PBEsol+DMFT predicts that delta1-molybdenum mononitride (under +1.5% shear between [1$\bar{1}$00] and [11$\bar{2}$0]) has a largest long-lived d-shell local moment in the paramagnetic state of 0.083 μB, a largest instantaneous d-shell magnetic moment of 1.697 μB and a quasi-particle mass in units of the bare band mass of 1.112.

r2SCAN gives Hf3AuAl3Si2 in P-62m a 300 K lattice-scattering resistivity in the basal plane of 121.3 μΩ·cm, a ρ$_{ph}$(300 K) along c of 136.0 μΩ·cm, an electron-phonon coupling constant λ of 0.902 and an electron mean free path (EMFP) at room temperature of 3.316 nm.

vdW-DF2 gives Sr2Mn2OTe2F2 in I4/mmm a computed smallest direct gap of 0.468 eV.

SevenNet-0+D3(BJ) (machine-learned potential) predicts that triclinic Ag$_{4}$Sn$_{2}$Se$_{3}$STe$_{2}$ in #1 has an incompressibility of 45 GPa.

PBEsol gives tetragonal HfAg$_{2}$ in #129 (at a pressure of 2.5 GPa) a volume per atom of 18.0 Å^3/atom.

GFN1-xTB (tight binding) predicts that trigonal InGa$_{4}$AlP$_{6}$ in #156 has a C$_{44}$ of 32.54 GPa, a ν$_{H}$ of 0.278, a theoretical Vickers hardness (H$_{v}$, empirical model) of 5.554 GPa, a longitudinal wave velocity of the polycrystalline aggregate of 5.694 km/s, a transverse elastic wave velocity in the polycrystal of 3.155 km/s and a Debye temperature Θ$_{D}$ from the average sound velocity of 369.5 K.

PBEsol predicts that rhombohedral K$_{3}$Na$_{3}$Sb$_{2}$AsH$_{3}$ in #146 (remark: doubtful) has a static k value of 14.0.

PBEsol gives orthorhombic Al$_{3}$In$_{5}$ in #38 an average distance from In to its 12 nearest neighbors of 3.173 Å.

HSE06+D3(BJ) gives monoclinic P$_{2}$Se in #11 (under biaxial strain of -1.5% in the (001) plane) a volume per atom of 19.1 Å^3/atom.

WC predicts that cubic Ti$_{4}$O in #221 has a D(E) averaged from about 0.4 eV below to about 0.4 eV above E$_{F}$ of 0.918 states/eV per atom.

PET-OMAD-S (machine-learned potential) gives monoclinic SbTeS in #12 (remark: doubtful: it relaxed to a cell whose proportions differ from the given one's by over 8%) an incompressibility of 27 GPa.

r2SCAN predicts that Hf2Ti2O in P4/mmm (+1% uniaxial strain along [110]) has a volume per atom of 16.2 Å^3/atom.